Calculated properties

Within r²SCAN on HSE06 geometries, the B_Ga-As_Ga associate in cubic GaAs (charge +1, spin 1/2, about Cs symmetry, nucleus: As with 3 Ga at 2.46 to 2.47 Å and 1 As at 2.57 Å, 4.5 Å from the atom with the most spin) is found to have a ⁷⁵As nuclear quadrupole coupling constant of 121 MHz and a net unpaired spin inside the atomic Voronoi polyhedron of 0.210 electrons.
Within TASK, V_O near the a-Al2O3/1L-WSe2 interface (at a depth of 1.7 Å in amorphous Al2O3 from interface 1, 3-fold coordinated by Al) (remark: one site in one model; shallow levels aren't counted; a lower structure may be missing) is found to have a most stable charge state for EF at the valence band maximum of monolayer WSe2 of 2 e and a thermodynamically stable charge state q at EF = Ec of monolayer WSe2 of 0.00 e.